Calculated properties

At the PBEsol level, Ti$_{2}$Co$_{2}$NiSi$_{4}$ (P3m1, No. 156) shows a computed band-gap energy of 0.0 eV.
At the EAM (force field) level, CoAg$_{2}$Cu(110) surface (P4mm, No. 99) (7.7 Å thick) shows a surface formation energy of 1.2 J m⁻².